{"formula": "Rb2LiCuCl6", "sg": "Pnnm", "xc": "r2SCAN+rVV10", "reaction energy for Cl₂ evolution [eV per molecule]": 0.67, "mass loss as Cl₂ in the first decomposition step [%]": 7.8}